Simulation summary

rock-salt HfC in Fm-3m was studied in Meep, on r2SCAN, where its ER of the wire-grid polarizer (WGP) at 193 nm equals 28.9 dB and its WGP transmittance at 193 nm equals 27 %.
Within Meep, on r2SCAN+rVV10, In2 Sn1 Y1 in P4/mmm is found to have an ER of the wire-grid polarizer (WGP) at 193 nm of 9.2 dB and a WGP transmittance at 193 nm of 28 %.
Within Meep, on r2SCAN with the gap of HSE06, double perovskite Sr2InOsO6 is found to have an ER of the wire-grid polarizer (WGP) at 193 nm of 16.7 dB and a WGP transmittance at 193 nm of 41 %.
Li1 Mn1 O4 V1 in Cmcm was studied in Meep, on r2SCAN+U with the gap of HSE06, where its ER of the wire-grid polarizer (WGP) at 193 nm equals 31.8 dB and its WGP transmittance at 193 nm equals 31 %.